Computed values

At the HSE06 on r2SCAN geometries level, the P63mc phase of GaN incorporating 2.7×10²¹ B atoms per cm³ in place of 6.25% of its Ga atoms (periodic array of neutral dopants, at the undoped r2SCAN lattice, no spin-orbit coupling) (remark: not checked against measurements) shows a number of itinerant carriers in the host bands per dopant of 0.00, a calculated host Eg without dopants of 3.199 eV and a calculated minimum filled-to-empty band gap E_gap of the doped material across the Brillouin-zone sampling points of 3.035 eV.
At the r2SCAN+rVV10 level, the band of the Si-O stretch of OH bonded to Si (the lower in wavenumber of 2 such; 2 modes per cell) at the reacting site after the step O-SiMe3* + Sn(NMe2)4 → O-Sn(NMe2)3* + SiMe3(NMe2) (earlier: SiMe3(NMe2) binds at O-H and loses NMe2 as HNMe2) on alpha-cristobalite SiO2 (101) surface carrying 4.9 × 10¹⁴ single silanols/cm² (1.6 nm² cell) (remark: such values missed their lab check in r2SCAN+rVV10; the product may have lower forms) shows a harmonic vibrational frequency of the band's lowest mode of 905 cm^-1 and a ν̃_harm of the band's highest-wavenumber component of 911 cm^-1.